Computed values

At the HSE level, SnCeO4 (No. 129) (superlattice with a 2 + 2 repeat) shows a formation energy of -2.45 eV per atom.
At the GGA-PBEsol level, W6MoNb (No. 59) (superlattice with a 2 + 2 repeat) shows a DOS near EF (about ±0.4 eV) of 0.468 states/eV per atom, a polycrystalline shear modulus in the Voigt-Reuss-Hill approximation of 143.9 GPa, an E_VRH of 372.0 GPa, a polycrystalline Poisson's ratio ν (Hill average) of 0.293, a polycrystalline longitudinal sound velocity of 5.385 km/s and a polycrystalline shear wave velocity of 2.915 km/s.
According to PET-OMat-S (machine-learned potential), AuNi2YLa (No. 51) (superlattice with a 2 + 2 repeat) has a formation energy of -0.58 eV per atom.
According to r²SCAN, RuIrNi4Al2C (P4/mmm) (2 + 2 superlattice) has a calculated density of 9.422 g cm⁻³, an average nearest-neighbor distance of 2.182 angstrom, a unit-cell edge length a of 3.733 angstrom, a lattice parameter c of 15.03 angstrom, an average Ir nearest-neighbor distance of 1.996 angstrom and an average Ru nearest-neighbor distance of 1.907 angstrom.
At the r²SCAN-L level, ordered Zr0.5Ti0.5Te2 (No. 10) (remark: doubtful: it includes the strain energy of another functional's geometry) shows a formation energy of -0.89 eV per atom.
According to GGA-PBEsol, Lu6InPbC2 (P4/mmm) (2 + 2 superlattice) has an atomic volume of 21.0 A^3/atom.
At the r²SCAN level, Al4Ru6WTi (No. 47) (superlattice with a 1 + 1 repeat) shows an atomic volume of 13.8 A^3/atom.
According to r²SCAN+D3(BJ), a sheet of BSe has a formation energy of -0.16 eV per atom.